optB88-vdW run on Ba2CaSr3F6 (space group C2/m) (remark: doubtful: it includes the strain energy of another functional's geometry) finished: energy of mixing from BaSrF2 and CaSrF2 in the R-3m structure = 3.079 meV/atom